Ge2MoCrTe6 in #146, 2D slab, 2L by PBE+D3(BJ) → work function φ 4.83 eV
ZnSiO3 in #12, neutral V_O (2-fold site), 30-atom cell, chemical potentials of the pure elements by r²SCAN+rVV10 (remark: doubtful: it includes the strain energy of another functional's geometry) → formation enthalpy 6.40 eV
HfZr3 in #187 by PBEsol → θD^el 247.0 K
HfSSe in #156, 2D slab, layer count 1 by LDA (remark: doubtful) → conduction band minimum below the vacuum level 5.39 eV
Ag2CuSn in #11 by r²SCAN → average volume per atom 17.3 Å^3/atom
Ca2OsH6 in Fm-3m by PBEsol → effective mass of electrons 0.69 m_e
PdNi in P-6m2, (11-20) surface, 9.3 Å film by PBEsol → average nearest-neighbor distance ⟨dNN⟩ 2.458 Å, distance between the top and bottom atomic planes of the slab 8.064 Å, shortest interatomic distance 2.355 Å
Pb3Se2Te(010) in #12, film 20.2 angstroms in thickness by PET-MAD-S 1.6 (machine-learned potential) → γ_surf 0.35 J m-2
W2Si3Ge(010) in #38, film 4.6 angstroms in thickness by optB86b-vdW (remark: doubtful) → density of electronic states g(E) within roughly 0.2 eV on either side of the Fermi level 0.791 states/eV per atom
BiSb5Se3Te6 in #8 by PET-OMAD-S+D3(BJ) (machine-learned potential) → E_form -0.20 eV/atom
NbWS4 in Pmmn by PBE+D3(BJ) → a-axis length 3.230 Å, unit-cell edge length b 11.94 Å, cell length c 5.606 Å, volumetric mass density 6.220 g/cm³, average nearest-neighbor distance ⟨dNN⟩ 2.417 Å, average interlayer distance d 5.971 Å
TaW2Ge2Si4(010) in #8, film 6.9 angstroms in thickness by PBEsol → γ_surf 2.28 J m-2
GeSi2C2Sn in P3m1, neutral H interstitial, 24-atom cell, from the pure elements by PBEsol (remark: doubtful) → formation enthalpy 0.35 eV
MoIr(11-20) in #187, film 8.2 angstroms in thickness by PBEsol → work function φ 4.65 eV
HfTiGe2Si2(110) in #22, film 8.7 angstroms in thickness by PBE → γ_surf 1.84 J m-2
HfZrSnSe6 in P312, sheet, 2 layers by optB88-vdW → conduction band minimum below the vacuum level 5.90 eV